DFT results

Formula & Space group & System & Method & Remark & Result & experimental value \\
\hline
gadolinium oxide hydroxide & No. 186 & - & r²SCAN+rVV10 & - & volume 11.0 Å³ per atom & - \\
gallium vanadium molybdenum fluoride (GaVMoF6) & No. 160 & - & r²SCAN+U & - & largest atomic moment 2.25 μB; magnetisation 0.00 T; lead of parallel spins over the best other order -50.2 meV per magnetic atom & - \\
ThBC & Cmcm & - & rev-vdW-DF2 & - & volume 14.5 Å³ per atom & - \\
HfMnCo2 intermetallic & No. 225 & - & r²SCAN & - & volume 13.8 Å³ per atom & - \\
mercury palladium titanium selenide (Hg2Pd3TiSe6) & No. 164 & - & r²SCAN & - & calculated band gap 0.00 eV & - \\
TlNi2Se2 & I4/mmm & - & r²SCAN & - & net magnetic moment 0.00 μB per atom & - \\
ScSbTe3 & No. 160 & - & r²SCAN+D4 & - & net magnetic moment 0.00 μB per atom & - \\
BaBiO2Cl & No. 123 & - & r²SCAN+rVV10 & - & volume 20.9 Å³ per atom & - \\
Hf5Sn2Te4S8 & No. 12 & - & HSE06 & - & calculated band gap 1.05 eV & - \\
Ni3I2O12 & No. 147 & - & r²SCAN & - & volume 11.6 Å³ per atom & - \\
Nb2FeB2 & P4/mbm & - & PBE & - & net magnetic moment 0.00 μB per atom & - \\
Y3Ni13B2 & P6/mmm & - & r²SCAN & the magnetic order is undecided & net magnetic moment 0.00 μB per atom & Y3Ni13B2 (phase not stated): saturation moment per atom = 0.0139 μB (5 K, in 5 T, weak ferromagnetism) \\
lanthanum indium telluride (LaInTe2) & No. 38 & - & HSE06 & - & volume 31.2 Å³ per atom & - \\
niobium vanadium silicide (NbVSi) & No. 189 & - & r²SCAN & - & net magnetic moment 0.42 μB per atom & - \\
Dy4O4(BO3)Cl & No. 14 & - & r²SCAN+rVV10 & - & formation energy -3.69 eV per atom & - \\
trimanganese diphosphide & No. 115 & - & r²SCAN & - & calculated least direct gap 1.04 eV & - \\
lithium strontium chloride (LiSrCl3) & No. 176 & - & r²SCAN+rVV10 & - & density 2.99 g/cm³; cohesive energy 3.97 eV/atom & - \\
LuTaN2 & R3m & - & r²SCAN & - & net magnetic moment 0.00 μB per atom & - \\
titanium ruthenium oxide (TiRuO4) & No. 88 & transition: Néel & r²SCAN+U fit to orders & - & mean-field Néel temperature by the fit to orders 536 K; Curie-Weiss temperature by the fit to orders -690 K; magnon bandwidth by the fit to orders 148 meV; magnon speed by the fit to orders 38.1 km/s & - \\
MgIn3 intermetallic & No. 123 & - & PBE & - & volume 25.7 Å³ per atom & - \\
thallium iron chloride (TlFeCl4) & No. 146 & - & r²SCAN+U+rVV10 & - & formation energy -1.07 eV per atom & - \\
barium nickel vanadium sulfide (BaNiVS3) & No. 63 & treated as non-magnetic & r²SCAN & - & shear modulus 45.9 GPa; Young's modulus 116 GPa & - \\
YCd2 intermetallic & No. 139 & - & r²SCAN & - & shear modulus 25 GPa; Young's modulus 65 GPa & - \\
calcium disulfate & No. 5 & - & r²SCAN & - & net magnetic moment 0.00 μB per atom & - \\